Computed values

r²SCAN+rVV10 predicts that KMnBi [P4/nmm] (remark: without LO-TO splitting) has a maximum zone-center phonon frequency (no LO-TO splitting) of 184 cm^-1.

r²SCAN+rVV10 gives C5H10N2O [Cc] (remark: without LO-TO splitting) a maximum zone-center phonon frequency (no LO-TO splitting) of 3371 cm^-1.

DFT (r2SCAN) gives La2BaGeN4 [Cmcm] (remark: has imaginary modes; without LO-TO splitting) a maximum zone-center phonon frequency (no LO-TO splitting) of 744 cm^-1.

DFT (r2SCAN) predicts that Sr3Ge2B6O16 [P-1] (remark: without LO-TO splitting) has a maximum zone-center phonon frequency (no LO-TO splitting) of 1372 cm^-1.